Simulation summary

| formula | symmetry | theory | formation energy [eV/atom] | expt. |
|---|---|---|---|---|
| RbAu(IO₃)₄ | C2 | r2SCAN meta-GGA | -0.46 | - |
| mercury(I) tungstate | P2/c | r2SCAN+rVV10 | -1.43 | Hg2WO4 (phase not stated): formation enthalpy -958 kJ/mol (298 K) |